Simulation summary

[TM] tetragonal HgMgGe2P4 (I-4, #82), under uniaxial strain of +1.2% in the [001] direction: hole conductivity effective mass (directional harmonic mean) = 0.290 m_0, elastic strain energy = 0.428 meV/atom, σ_uniaxial (tensile > 0) = 0.525 GPa
[PBEsol] MgZn3S3Te (P3m1): hole conductivity effective mass (directional harmonic mean) = 0.290 m_0
[HISS] C2As2F12N2Te4 (P21/c), at 2 GPa (remark: doubtful): hole conductivity effective mass (directional harmonic mean) = 2.956 m_0
[PBEsol] W3MoO12 (Pmmm), +1.6% biaxial strain in the (010) plane, other dimensions held (remark: doubtful: the gap is so narrow that the bands may be inverted): hole conductivity effective mass (directional harmonic mean) = 1.748 m_0